Calculated properties

β-Si₃N₄(0001) with 6.0 × 10¹⁴ cm⁻² OH and 6.0 × 10¹⁴ cm⁻² NH, reaction O-H* + Ru(EtCp)2 → O-Ru(EtCp)* + EtCpH (Ru(EtCp)2 = bis(ethylcyclopentadienyl)ruthenium) at a full inhibitor layer of (dimethylamino)trimethylsilane (bound by SiMe3(NMe2) + H* → SiC3H9* + C2H7N; 2.0 per nm²), less one molecule per cell,, 10 Pa gas pressure, 1.50 nm² cell | transition-state theory on rev-vdW-DF2//r2SCAN+rVV10 (remark: not checked against measurements; from a constrained structure, not a true saddle; the slab has a lower form; with estimated vibrations) | Arrhenius activation energy of the reaction from the adsorbed state (250 °C): 1.17 eV | log10 of the rate constant of the reaction from the adsorbed state in s⁻¹ (250 °C): 1.9 | log10 of the reaction probability per collision (250 °C): -15.2
Si(100)-(2×1), with one H on each dimer atom, reaction Si-H* + RuCpEt(CO)2 → Si-RuEt(CO)2* + CpH (RuCpEt(CO)2 = dicarbonyl(cyclopentadienyl)(ethyl)ruthenium), 1.18 nm² cell, gas at 10 Pa | transition-state theory on optB88-vdW//r2SCAN+rVV10 (remark: r2SCAN+rVV10 missed its lab check on sticking probabilities) | log10 of the net rate per site in s⁻¹, ignoring competing reactions (150 °C): -14.0 | log10 of the net rate per site in s⁻¹, ignoring competing reactions (250 °C): -11.4 | log10 of the net rate per site in s⁻¹, ignoring competing reactions (350 °C): -9.6 | log10 of the net rate per site in s⁻¹, ignoring competing reactions (450 °C): -8.3
single Mo adatom on the Ta(110) surface whose outermost layer is one-quarter Au | transition-state theory on r2SCAN+rVV10 (remark: not checked against measurements; the added element's arrangement is assumed; the prefactor is assumed, and may be tenfold off) | rate per path of exchange with a surface atom (25 °C): 1e-06 s⁻¹ | rate per path of exchange with a surface atom (100 °C): 0.0060 s⁻¹ | rate per path of exchange with a surface atom (250 °C): 120 s⁻¹ | rate per path of exchange with a surface atom (400 °C): 30000 s⁻¹
vacancy-compensated Mg-doped HfO₂ in the antipolar Pbca structure, 3.12% Mg on cation sites, 1.56% V_O on O sites, on a (001) polar-phase template at 0% epitaxial strain, in its own energetically favored orientation, one Hf₃₁MgO₆₃ quasirandom configuration | r2SCAN+rVV10 | effective coordination number of Mg: 5.9 | mean bond length of Mg: 2.131 Å | effective coordination number of Hf: 6.8 | mean bond length of Hf: 2.133 Å | effective coordination number of O: 3.5 | mean bond length of O: 2.132 Å
CCN* -> CN* + C* at the Si-terminated tetragonal MoSi₂ (112) surface | RPBE//rev-vdW-DF2 (remark: not checked against measurements; the surface itself rearranges) | reaction energy (each species adsorbed separately): 0.81 eV
hydroxylated monoclinic HfO2(001), with 7.6 bridging OH per nm², reaction O-H* + MoO2Cl2 → O-MoO2Cl* + HCl (first ligand exchange), 1.06 nm² cell | HSE06-D3(BJ)//r2SCAN+rVV10 (remark: not checked against measurements) | adsorption energy before reaction (negative if bound): -2.22 eV | reaction energy (from the separated reactants to the separated products): -1.46 eV | reaction energy (from the separated reactants to the adsorbed products, before desorption): -1.88 eV | desorption energy of the gaseous product: 0.42 eV
loss of one H atom from adsorbed CH₃CH₂NHCH₃ to the Ru(0001) surface, leaving CH₃CHNHCH₃* and H* | r2SCAN+rVV10//rev-vdW-DF2 (remark: the same calculation in rev-vdW-DF2 missed its lab check) | activation barrier from the adsorbed reactant: 0.57 eV | energy of the transition state relative to the gas-phase reactant: -1.06 eV
gaseous MoCp2F⁻, singlet, anion of: bis(cyclopentadienyl)fluoromolybdenum | ωB97X-D3(BJ) | zero-point energy: 4.616 eV
α-cristobalite SiO₂(101) terminated by 4.9 non-geminal single silanol groups per nm², reaction O-Si(nPr)(OMe)2* + H2O → O-Si(nPr)(OH)(OMe)* + MeOH (co-reactant's ligand exchange; following O-H* + Si(nPr)(OMe)3 → O-Si(nPr)(OMe)2* + MeOH; the grafted Si is bonded to one O of the surface), 1.63 nm² surface cell | transition-state theory on RPBE//r2SCAN+rVV10 (remark: r2SCAN+rVV10 missed its lab check on barriers; a higher saddle may lie on the way) | log10 of the rate constant of crossing the barrier in s⁻¹ (from the adsorbed state, 300 °C): -1.3 | log10 of the rate constant of crossing the barrier in s⁻¹ (from the adsorbed state, 400 °C): 0.6
gaseous MoCp2(OH)⁺, singlet, cation of: bis(cyclopentadienyl)(hydroxo)molybdenum | B2GP-PLYP-D3(BJ)//ωB97X-D3(BJ) | electronic energy of the triplet relative to the singlet: 0.54 eV
one germanium atom incorporated on the nickel sublattice of NiAl at 2.1 Å below the Al/Ni-terminated (110) face | BEEF-vdW on rescaled rev-vdW-DF2 geometries (remark: the same calculation in rev-vdW-DF2 missed its lab check on pure metals; metastable, as a structure with a displaced host atom lies lower) | substitution energy (Ge taken from solid Ge, Ni returned to ferromagnetic solid Ni): 1.96 eV | segregation energy (from the like site 4.2 Å deep, negative if this site is favored): -0.53 eV
interstitial O at the metastable form of the coincidence interface of tetragonal MoSi2(110) with O-terminated α-quartz SiO2(0001), energetically preferred interstitial site, solute coverage of one atom per 1.59 nm², surface unit cells matched 9:7, relative rotation 19°, 4.4% and 4% strain on SiO₂ | r²SCAN (remark: not checked against measurements; an idealized interface, with no sites tried inside the SiO2; the partner has distorted; the clean interface may be only metastable; the host has moments that may be an artifact) | segregation energy from an interstitial site in bulk MoSi2 (negative if bound): -5.34 eV
Si(OEt)4 adsorbed on Ge(100)-(2×1), with one H on each dimer atom, adsorbed as the whole molecule, 0.78 per square nanometre | RPBE-D3//r2SCAN+rVV10 (remark: not checked against measurements) | adsorption energy (negative if bound): -0.56 eV
hydroxyl-covered wurtzite-type ZnO(0001) bearing 5.6 bridge-bonded OH groups per square nanometer, Sn atom (in C6H18N3Sn; bonded to 3 N, and to 2 O of the surface) of the adsorbed product of the step O-H* + Sn(NMe2)4 → O-Sn(NMe2)3* + HNMe2, areal coverage of 0.92 per square nanometer | HSE06 ΔSCF on r2SCAN+rVV10 geometries (remark: its lab check passed, but had no case like this; the slab has an unscreened polarization field; the slab's own field lowers the top's lines by roughly 0.2 eV against the substrate's; its calibration, in a metal, may not carry over; the product may have lower forms) | core-level Sn 3d5/2 binding energy (from the vacuum level of the adsorbate-free surface, calibrated to one measured line): 489.30 eV
Si₄₀C₄₄H₆₀ model of a-SiC:H at 42 at% H, one H2O molecule, at the minimum-energy site of one simulation cell, centre 2.12 Å from the closest atom of the guest-free glass, closest contact H···H = 1.82 Å | PBE0-D3(BJ) on r2SCAN+rVV10 geometries (remark: not checked against measurements; the glass is a bond-switching model) | solution energy (from the free gas, negative if bound): -0.21 eV
CH₃CHC–TiSi₂(131) adsorption system (Strukturbericht C54 substrate, Si/Ti termination, Miller indices in the a < b < c setting) | rev-vdW-DF2 (remark: this method missed its lab check) | formation energy (against CH4(g) and H2(g)): 2.21 eV
gas-phase reaction Al(OtBu)3 + NH3 → Al(NH2)(OtBu)2 + tBuOH | transition-state theory on ωB97M(2)//PBE0-D3(BJ) (remark: not checked against measurements; the saddle lies below the separated products; the reactants first form a complex; the barrier from the reactants' complex may be much higher) | log10 of the rate per molecule in s⁻¹ under 100 Pa of the co-reactant (200 °C): 3.8 | log10 of the rate per molecule in s⁻¹ under 100 Pa of the co-reactant (300 °C): 4.8 | log10 of the rate per molecule in s⁻¹ under 100 Pa of the co-reactant (400 °C): 4.5
gas-phase dissociative ionization e⁻ + MoCl3(OEt) → MoCl2(OEt) + Cl⁺ + 2 e⁻ | r2SCAN-D4//ωB97X-D3(BJ) (remark: not checked against measurements) | thermochemical threshold energy at 0 K: 16.64 eV
copper (110) in Fm3̄m, no. 225, reconstruction not included | LDA on rescaled PBEsol geometries (remark: not checked against measurements) | surface energy: 2.08 J/m2 [measured: Cu (fcc, Fm-3m): mean surface energy = 1.75 J/m²]
[Zn(C₃H₄N₂)(H₂O)₅]²⁺(aq), octahedral, singlet, ligand bound by 1 ring N, protonated at ring N; ligand, in any protonation state: pyrazole | ωB97M-V/SMD//B3LYP-D4 with 12 explicit outer waters | total intrinsic atomic orbital charge on the outer waters: 0.53 e
fcc Rh(111) / 1 atomic plane of hcp Ti(0001) / fcc Rh(111) junction, stacking sequence from the bottom, 16:13:16 surface-cell match, coherency strain at most 1%, relative azimuthal rotation of close-packed rows between neighbours 14° then 14°, twin relationship between the leads | r²SCAN (remark: this method missed its lab check; an idealized interface) | work of adhesion (between the Ti and the upper Rh): 5.65 J/m²
model native oxide of W: a-WO₃, 4.1 OH nm⁻², reaction MoCp2H2 → MoH(C5H5)2* + H* (MoCp2H2 = bis(cyclopentadienyl)dihydridomolybdenum), 10 Pa gas pressure, 1.46 nm² cell | transition-state theory on HSE06-D3(BJ)//r2SCAN+rVV10 (remark: r2SCAN+rVV10 missed its lab check on sticking probabilities; a higher saddle may lie on the way; an unconfirmed saddle; one patch of a glass that a learned potential made; the product can fall back, so it assumes a further step that takes 1 s; with estimated vibrations) | log10 of the net rate per site in s⁻¹, ignoring competing reactions (150 °C): -9.7 | log10 of the net rate per site in s⁻¹, ignoring competing reactions (250 °C): -9.5 | log10 of the net rate per site in s⁻¹, ignoring competing reactions (350 °C): -10.3 | log10 of the net rate per site in s⁻¹, ignoring competing reactions (450 °C): -10.8
InGaZnO4 (R3m) with Ti on 6.25% of the Zn sites (7.7×10²⁰ cm⁻³), crystal with Ga and Zn in separate layers, periodic array of neutral dopants, at the undoped r2SCAN lattice, no spin-orbit coupling | r²SCAN (remark: not checked against measurements) | mean energy of the second-lowest Ti d level in the conduction band (above the valence band edge): 3.56 eV | bottom of the second-lowest Ti d level in the conduction band (above the valence band edge): 3.53 eV | top of the second-lowest Ti d level in the conduction band (above the valence band edge): 3.59 eV | filling of the second-lowest Ti d level in the conduction band: 0.0 % | share on Ti of the second-lowest Ti d level in the conduction band: 75 %
Mo(110) (clean surface), O atom (bonded to 3 Mo of the surface) of reacted CO2 (split into O (on Mo) and CO (on Mo)), areal coverage of 0.89 per square nanometer | PBEsol ΔSCF on r2SCAN+rVV10 geometries (remark: not checked against measurements; other products may be lower) | core-level O 1s binding-energy shift (relative to O bonded to C in gaseous CO2, after adding the adsorbate-free surface's work function): -6.14 eV